{"formula": "amorphous phase of In-Ga-Zn-O with 3:2:1 cation stoichiometry", "case": "O atom (bonded to 2 In and 1 Zn; 2.91 Å from the defect) at interstitial H (charge -1; as H on metal; nearest metals In at 1.7 Å, Zn at 2.8 Å, In at 3.1 Å, Ga at 3.2 Å and Ga at 3.2 Å)", "xc": "r2SCAN meta-GGA", "remark": "not checked against measurements; a learned potential made the glass; usually not the lowest form at this charge; without the cell's charged background, about 0.2 eV higher per unit of positive charge; with the core hole its sign may differ", "ΔEB(O 1s, initial state) with respect to the pristine-film O average [eV]": -0.62, "initial-state ΔBE(O 1s) vs. the same atom without the defect [eV]": -0.03}